## dissociative electron ionisation of an isolated AlHF₂ molecule into AlF₂⁺, atomic hydrogen and 2 outgoing electrons
ωB97M-V//ωB97X-D3(BJ) results
remark: not checked against measurements
thermochemical threshold energy at 0 K: 12.28 eV

## gas-phase electron-impact dissociative ionization SbO₂ + e⁻ → O⁺ + SbO + 2e⁻
B2GP-PLYP-D3(BJ)//ωB97X-D3(BJ) results
remark: not checked against measurements
thermochemical threshold energy at 0 K: 16.53 eV

## the gas-phase dissociative ionization e⁻ + GaFBr2 → GaFBr⁺ + Br + 2 e⁻
r2SCAN-D4//ωB97X-D3(BJ) results
remark: not checked against measurements
thermochemical threshold energy at 0 K: 12.06 eV

## the gas-phase dissociative ionization e⁻ + TeH(tBu) → Te(tBu) + H⁺ + 2 e⁻
r2SCAN-D4//ωB97X-D3(BJ) results
remark: not checked against measurements
thermochemical threshold energy at 0 K: 16.29 eV

## gas-phase negative ion formation via e⁻ + InHFCl → InHF⁻ + Cl
r2SCAN-D4//ωB97X-D3(BJ) results
remark: not checked against measurements
thermochemical threshold energy at 0 K: 1.97 eV

## gas-phase electron-impact dissociative ionization SiFClBr + e⁻ → Br⁺ + SiFCl + 2e⁻
CCSD(T)//ωB97X-D3(BJ) results
remark: not checked against measurements
thermochemical threshold energy at 0 K: 13.65 eV

## gas-phase dissociative ionization e⁻ + SiCl3(NEtMe) → SiCl3⁺ + NEtMe + 2 e⁻
PBE0-D3(BJ)//ωB97X-D3(BJ) results
remark: not checked against measurements
thermochemical threshold energy at 0 K: 11.88 eV

## the gas-phase ion-pair formation e⁻ + SiH3(OEt) → SiH2(OEt)⁺ + H⁻ + e⁻
r2SCAN-D4//ωB97X-D3(BJ) results
remark: not checked against measurements
thermochemical threshold energy at 0 K: 10.08 eV

## gas-phase dissociative electron attachment e⁻ + BH2(NMe3) → BH2⁻ + NMe3
ωB97M-V//ωB97X-D3(BJ) results
remark: not checked against measurements; a ground state's spin is unsure
thermochemical threshold energy at 0 K: 1.39 eV

## gas-phase dissociative ionization e⁻ + GeH2Et → GeHEt + H⁺ + 2 e⁻
r2SCAN-D4//ωB97X-D3(BJ) results
remark: not checked against measurements
thermochemical threshold energy at 0 K: 16.14 eV

## the gas-phase dissociative ionization e⁻ + InCl2(OSiH3) → InCl(OSiH3)⁺ + Cl + 2 e⁻
r2SCAN-D4//ωB97X-D3(BJ) results
remark: not checked against measurements
thermochemical threshold energy at 0 K: 11.63 eV

## gas-phase electron-impact dissociative ionization ReH₂ + e⁻ → H⁺ + ReH + 2e⁻
B2GP-PLYP-D3(BJ)//ωB97X-D3(BJ) results
remark: not checked against measurements; a ground state's spin is unsure
thermochemical threshold energy at 0 K: 16.03 eV

## gas-phase dissociative ionization e⁻ + InCl3(OMe2) → InCl2(OMe2)⁺ + Cl + 2 e⁻
PBE0-D3(BJ)//ωB97X-D3(BJ) results
remark: not checked against measurements
thermochemical threshold energy at 0 K: 10.83 eV

## the gas-phase dissociative electron attachment e⁻ + IrCp(py) → Ir(py)⁻ (as loosely held pieces) + Cp, py: pyridine
PBE0-D3(BJ)//ωB97X-D3(BJ) results
remark: not checked against measurements; a ground state's spin is unsure
thermochemical threshold energy at 0 K: 4.62 eV

## the gas-phase dissociative ionization e⁻ + RuCpCl(CO)2 → RuCp(CO)2⁺ + Cl + 2 e⁻
r2SCAN-D4//ωB97X-D3(BJ) results
remark: not checked against measurements
thermochemical threshold energy at 0 K: 10.37 eV

## electron-impact dissociative attachment of NClBr₂ gas forming NClBr and Br⁻
PBE0-D3(BJ)//ωB97X-D3(BJ) results
remark: not checked against measurements
thermochemical threshold energy at 0 K: -2.26 eV